DFT results

Hg2 Na1 [P6/mmm, #191]
functional: PBE
density: 9.09 g/cm³
energy above competing phases: -26 meV/atom
cohesive energy: 0.73 eV/atom
states at Fermi level: 0.34 per eV per atom
experiment: density = 9.96 g/cm³ (modified AlB2 type, X-ray density from lattice parameters)

Ba3NiO5 [I4/mcm]
functional: r2SCAN
volume: 17 Å³/atom

Li2HfN2 [P-3m1]
functional: r2SCAN
volume: 10 Å³/atom

Mn2 O5 V1 [C2/c, #15]
functional: PBE+U
energy of formation: -2.2 eV/atom

Sc2AlSiB2C2 [P3m1]
functional: r2SCAN
density: 3.67 g/cm³
energy above competing phases: 192 meV/atom
cohesive energy: 5.96 eV/atom
states at Fermi level: 0.13 per eV per atom

Fe5 K2 O10 [R3, #146]
functional: r2SCAN+U
energy of formation: -1.5 eV/atom

O4 Rb2 W1 [C2/m, #12]
functional: G0W0@r2SCAN, before the exciton
calculated band gap by G0W0, before the exciton: 7.38 eV

Ar2AgBiF6 [Fm-3m]
functional: r2SCAN
net moment: 0.0 μB/atom